Simulation summary

Formula & Symmetry & Functional & Result \\
\hline
Ca11InP9 & Iba2 & r2SCAN & In 5s electron count per atom (filled states) 1.1; VBM-referenced center of mass of the occupied In 5s partial DOS -6.58 eV; In 5p electron count per atom (filled states) 2.1; P 3p electron count per atom (filled states) 4.7; VBM-referenced center of mass of the occupied P 3p partial DOS -1.72 eV \\
FeCuP6 & C2/m & r2SCAN & Fe 3d electron count per atom (filled states) 7.1; EF-referenced center of mass of the occupied Fe 3d partial DOS -2.02 eV; Cu 3d electron count per atom (filled states) 9.5; EF-referenced center of mass of the occupied Cu 3d partial DOS -4.37 eV; P 3p electron count per atom (filled states) 3.4; EF-referenced center of mass of the occupied P 3p partial DOS -4.48 eV \\
Ba4PI3 & Cmmm & r²SCAN+rVV10 & Ba 5p electron count per atom (filled states) 6.0; EF-referenced center of mass of the occupied Ba 5p partial DOS -14.81 eV; P 3p electron count per atom (filled states) 4.9; EF-referenced center of mass of the occupied P 3p partial DOS -2.24 eV; I 5p electron count per atom (filled states) 5.7; EF-referenced center of mass of the occupied I 5p partial DOS -5.52 eV \\
CoGa2O4 & Imma & r²SCAN+U & O 2p electron count per atom (filled states) 5.0; VBM-referenced center of mass of the occupied O 2p partial DOS -3.80 eV \\
Tl6MnBr8 & Fm-3m & r²SCAN+U+rVV10 & Tl 6s electron count per atom (filled states) 1.9; VBM-referenced center of mass of the occupied Tl 6s partial DOS -3.76 eV; Tl 6p electron count per atom (filled states) 0.8; Mn 3d electron count per atom (filled states) 5.2; VBM-referenced center of mass of the occupied Mn 3d partial DOS -3.49 eV; Br 4p electron count per atom (filled states) 5.4 \\
Sr2ScTaS6 & P21/c & r2SCAN & Sc 3d electron count per atom (filled states) 1.7; Ta 5d electron count per atom (filled states) 3.5; S 3p electron count per atom (filled states) 4.9; VBM-referenced center of mass of the occupied S 3p partial DOS -2.03 eV \\
Br3Cl & P-1 & r²SCAN+rVV10 & Br 4p electron count per atom (filled states) 4.9; VBM-referenced center of mass of the occupied Br 4p partial DOS -2.27 eV; Cl 3p electron count per atom (filled states) 5.2; VBM-referenced center of mass of the occupied Cl 3p partial DOS -2.51 eV \\
LiSrPaSe4 & Imma & r²SCAN+rVV10 & Pa 6d electron count per atom (filled states) 2.7; Pa 5f electron count per atom (filled states) 1.7; VBM-referenced center of mass of the occupied Pa 5f partial DOS -1.00 eV; Se 4p electron count per atom (filled states) 4.7; VBM-referenced center of mass of the occupied Se 4p partial DOS -1.64 eV \\